AuAg in R-3m was studied in RPA@r2SCAN (remark: doubtful: it includes the strain energy of another functional's geometry), where its relative energy vs. the P21/m polymorph equals 12.95 meV/atom.

trigonal AlSBr in P3m1, No. 156 was studied in PET-OMAD-S+D3(BJ) (machine-learned potential), where its relative energy vs. the P21/m polymorph equals -2.97 meV/atom.

Within PBEsol, epsilon-plutonium (remark: not the ground state) is found to have a relative energy vs. the P21/m polymorph of 853.1 meV/atom, a Poisson's ratio (Hill) of 0.411, a longitudinal wave speed cL in a polycrystal of 1.918 km s⁻¹, a transverse wave speed cT in a polycrystalline solid of 0.746 km s⁻¹ and an elastic Debye temperature θD of 86.37 K. In the lab, it shows a Debye temperature of 71 K (ε, neutron powder diffraction). In the lab, Pu (alpha, P21/m) shows a longitudinal speed of sound of 2.255 km/s (298 K) and a transverse speed of sound of 1.49 km/s (298 K). In the lab, Pu (α-Pu, P21/m) shows a Poisson's ratio of 0.18.

rhombohedral AgCoLa2 in R3m, No. 160 was studied in PBEsol, where its relative energy vs. the P21/m polymorph equals 96.40 meV/atom.

orthorhombic BiAgRbCs in Amm2, No. 38 was studied in vdW-DF3-opt2 (remark: doubtful: it includes the strain energy of another functional's geometry), where its relative energy vs. the P21/m polymorph equals 8.97 meV/atom.

orthorhombic AuYSrS3 in Cmcm, No. 63 was studied in WC (remark: doubtful: it includes the strain energy of another functional's geometry), where its relative energy vs. the P21/m polymorph equals -3.71 meV/atom.

KHCl2 in I4/mcm was studied in RPA@r2SCAN, where its relative energy vs. the P21/m polymorph equals -10.84 meV/atom.

Within SevenNet-0 (machine-learned potential), tetragonal CuNiLa2 in P4/mmm, No. 123 is found to have a relative energy vs. the P21/m polymorph of 33.44 meV/atom.

tetragonal SnCaS2 in P4/mmm, No. 123 was studied in RPA@r2SCAN (remark: doubtful: it includes the strain energy of another functional's geometry), where its relative energy vs. the P21/m polymorph equals -13.61 meV/atom.